Calculations on a Zn atom (neighbours O at 1.88, 1.97, 2.03 and 2.17 Å; H at 1.83 Å; nearest metal Zn at 2.84 Å; 1.83 Å from the defect) at interstitial H (charge 0; as H on metal; nearest metals Zn at 1.8 Å, Zn at 2.1 Å, Ga at 2.4 Å, Zn at 2.4 Å and Zn at 2.9 Å) in a-In–Ga–Zn–O with cation ratio In:Ga:Zn = 1:1:4 with r2SCAN (remark: a learned potential made the glass; this form is never the stable one in HSE06) yield an integrated s spin density within the atom's PAW sphere of -0.008 electrons, a l = 1 projected spin population in the atom's PAW augmentation sphere of 0.002 electrons and a d-projected spin population within the atomic PAW sphere of 0.061 electrons.
With r2SCAN+rVV10 on rescaled rev-vdW-DF2 geometries, we obtain for Al(111) with subsurface interstitial N (2.0 N atoms/nm², most stable site 2.15 to 4.3 Å deep) (remark: the same calculation in rev-vdW-DF2 missed its lab check on pure metals) a reaction energy ΔE for NH3(g) → absorbed N + 3/2 H2(g) (ΔE < 0 exothermic) of 0.03 eV and an energy referenced to nitrogen adsorbed on the surface of 0.29 eV.
Calculations on a Ga atom (bonded to 5 O; 2.51 Å from the defect) at an O vacancy holding two H (charge +2; as one H on metal and a hydroxyl; the missing O was bonded to 1 In and 2 Ga; nearest metals Ga at 2.0 Å, In at 2.0 Å, Ga at 2.5 Å, Zn at 3.5 Å and Ga at 3.5 Å) in a-In–Ga–Zn–O with cation ratio In:Ga:Zn = 2:3:1 with HSE06 on r2SCAN geometries (remark: such values missed their lab check; a learned potential made the glass) yield a ⁷¹Ga QCC (C_Q) of -10.6 MHz.
Calculations on an O atom (bonded to 1 Ga and 3 Zn; 2.51 Å from the defect) at interstitial H (charge +1; as a hydroxyl; nearest metals Zn at 2.3 Å, Zn at 2.4 Å, Zn at 2.5 Å, Zn at 2.7 Å and Zn at 2.7 Å) in amorphous Ga-Zn mixed oxide with a molar Ga-to-Zn ratio of 1:5 with r2SCAN (remark: not checked against measurements; a learned potential made the glass; includes a lasting rearrangement of the glass; without the cell's charged background, about 0.2 eV higher per unit of positive charge; with the core hole its sign may differ) yield an initial-state contribution to the O 1s binding energy shift from the average over O atoms in the defect-free film of 0.15 eV and an initial-state contribution to the O 1s binding energy shift, referenced to the same atom with no defect present of -0.01 eV.